## TaO$_2$⁻ formation by electron attachment to gas-phase TaO$_2$Br with loss of a neutral bromine atom
r²SCAN-D4//ωB97X-D3(BJ) results
remark: not checked against measurements
reaction threshold energy from thermochemistry at 0 K: 2.05 eV

## gas-phase dissociative ionization e⁻ + HNEtMe → CH2NHMe + CH3⁺ + 2 e⁻, parent molecule: ethylmethylamine
CCSD(T)//ωB97X-D3(BJ) results
reaction threshold energy from thermochemistry at 0 K: 13.27 eV

## reaction CF$_3$CHFCHF$_2$(g) + e⁻ → CF$_3$CHFCHF⁺(g) + F(g) + 2e⁻, parent molecule: 1,1,1,2,3,3-hexafluoropropane
CCSD(T)//ωB97X-D3(BJ) results
reaction threshold energy from thermochemistry at 0 K: 14.02 eV

## gas-phase reaction e + CrOBr$_2$ → CrOBr + Br⁺ + 2e
B2GP-PLYP-D3(BJ)//ωB97X-D3(BJ) results
remark: not checked against measurements; spin-contaminated
reaction threshold energy from thermochemistry at 0 K: 15.20 eV

## gas-phase DEA reaction TaFCl$_3$ + e⁻ → TaCl$_3$ + F⁻
PBE0-D3(BJ)//ωB97X-D3(BJ) results
remark: not checked against measurements; a ground state's spin is unsure
reaction threshold energy from thermochemistry at 0 K: 2.60 eV

## gas-phase dissociative electron attachment e⁻ + ZnMeEt → ZnMe + C2H5⁻
PBE0-D3(BJ)//ωB97X-D3(BJ) results
remark: not checked against measurements
reaction threshold energy from thermochemistry at 0 K: 3.13 eV

## gas-phase dissociative ionization e⁻ + GeMeF3 → GeMeF2 + F⁺ + 2 e⁻
r²SCAN-D4//ωB97X-D3(BJ) results
remark: not checked against measurements
reaction threshold energy from thermochemistry at 0 K: 22.95 eV

## the gas-phase dissociative ionization e⁻ + RhH(CO)2 → RhH(CO)⁺ + CO + 2 e⁻
CCSD(T)//ωB97X-D3(BJ) results
remark: not checked against measurements
reaction threshold energy from thermochemistry at 0 K: 9.82 eV

## gas-phase dissociative ionization e⁻ + GeH3(OMe) → GeH2(OMe) + H⁺ + 2 e⁻
r²SCAN-D4//ωB97X-D3(BJ) results
remark: not checked against measurements
reaction threshold energy from thermochemistry at 0 K: 16.97 eV

## gas-phase dissociative ionization e⁻ + SnMe2Cl2 → SnMeCl2 + CH3⁺ + 2 e⁻
ωB97M-V//ωB97X-D3(BJ) results
remark: not checked against measurements
reaction threshold energy from thermochemistry at 0 K: 12.65 eV

## electron-impact ion-pair formation from gas-phase Sn(OH)$_3$ yielding Sn(OH)$_2$⁺ and OH⁻
ωB97M-V//ωB97X-D3(BJ) results
remark: not checked against measurements
reaction threshold energy from thermochemistry at 0 K: 9.53 eV

## gas-phase ion-pair formation e⁻ + GeCl2(OMe2) → GeCl2⁻ + Me2O⁺ + e⁻
B2GP-PLYP-D3(BJ)//ωB97X-D3(BJ) results
remark: not checked against measurements
reaction threshold energy from thermochemistry at 0 K: 9.12 eV

## gas-phase ion-pair formation e⁻ + GaH3(py) → GaH3⁻ + pyridine⁺ + e⁻, py: pyridine
ωB97M-V//ωB97X-D3(BJ) results
remark: not checked against measurements
reaction threshold energy from thermochemistry at 0 K: 9.79 eV

## the gas-phase dissociative ionization e⁻ + MoO2Br → MoO2⁺ + Br + 2 e⁻
ωB97M-V//ωB97X-D3(BJ) results
remark: not checked against measurements
reaction threshold energy from thermochemistry at 0 K: 12.46 eV

## the gas-phase dissociative ionization e⁻ + GeCl3(OPh) → GeCl3⁺ + OPh + 2 e⁻
PBE0-D3(BJ)//ωB97X-D3(BJ) results
remark: not checked against measurements
reaction threshold energy from thermochemistry at 0 K: 11.20 eV

## e + Mo(CO)₂(NH₃) → CO + Mo(CO)(NH₃)+ + 2e (dissociative ionization, gas phase)
PBE0-D3(BJ)//ωB97X-D3(BJ) results
remark: not checked against measurements; a ground state's spin is unsure
reaction threshold energy from thermochemistry at 0 K: 7.45 eV

## gas-phase dissociative ionization e⁻ + MoOCl(OEt) → MoOCl⁺ + OEt + 2 e⁻
B2GP-PLYP-D3(BJ)//ωB97X-D3(BJ) results
remark: not checked against measurements; a structure keeps a stray imaginary mode
reaction threshold energy from thermochemistry at 0 K: 12.45 eV

## reaction NBr$_2$(g) + e⁻ → NBr⁻(g, weakly bound fragment complex) + Br(g)
B2GP-PLYP-D3(BJ)//ωB97X-D3(BJ) results
remark: not checked against measurements
reaction threshold energy from thermochemistry at 0 K: 0.23 eV

## the gas-phase ion-pair formation e⁻ + SiMe(OEt) → Si(OEt)⁺ + CH3⁻ + e⁻
CCSD(T)//ωB97X-D3(BJ) results
remark: not checked against measurements
reaction threshold energy from thermochemistry at 0 K: 9.17 eV

## gas-phase DEA reaction CuH$_2$ + e⁻ → CuH + H⁻
ωB97M-V//ωB97X-D3(BJ) results
remark: not checked against measurements
reaction threshold energy from thermochemistry at 0 K: 0.55 eV

## gas-phase ion-pair formation e⁻ + SiI(NMe2) → SiI⁺ + NMe2⁻ + e⁻
PBE0-D3(BJ)//ωB97X-D3(BJ) results
remark: not checked against measurements
reaction threshold energy from thermochemistry at 0 K: 10.70 eV

## gas-phase DEA channel Bi(SiH$_3$)$_2$ + e⁻ → Bi(SiH$_3$) + SiH$_3$⁻
PBE0-D3(BJ)//ωB97X-D3(BJ) results
remark: not checked against measurements
reaction threshold energy from thermochemistry at 0 K: 0.69 eV

## gas-phase ion-pair formation e⁻ + AlMe2(OiPr) → AlMe2⁺ + OiPr⁻ + e⁻
ωB97M-V//ωB97X-D3(BJ) results
remark: not checked against measurements
reaction threshold energy from thermochemistry at 0 K: 9.40 eV

## gas-phase dissociative ionization e⁻ + EtPO3H2 → CH3CH2P(O)OH⁺ + OH + 2 e⁻, parent molecule: ethylphosphonic acid
B2GP-PLYP-D3(BJ)//ωB97X-D3(BJ) results
remark: not checked against measurements
reaction threshold energy from thermochemistry at 0 K: 12.36 eV